DFT results

1. Ca4Al2Si2O11 (Cc): r²SCAN net moment 0.0 μB/atom
2. π-Mg3FeAl9Si5: r²SCAN net moment 0.0 μB/atom